Simulation summary

- Li5F3Cl2 (#166), P = 3 GPa: DFT (LDA) volume 10.3 Å³/atom
- Zn2BeSe3 (#71): DFT-PBEsol volume 17.1 Å³/atom
- LiNaSe2 (#156): DFT-r2SCAN mean electron effective mass 0.32 m_e
- Zr3Mo4CrN8 (P3m1), +0.8% uniaxial strain along [0001]: DFT-PBEsol (remark: doubtful) lattice constant a 2.903 Å, lattice constant c 22.83 Å, density 8.188 g/cm³, mean distance to the nearest neighbour 2.171 Å, shortest distance from Mo to its first shell of neighbours 2.156 Å, longest distance from Mo to its first shell of neighbours 2.200 Å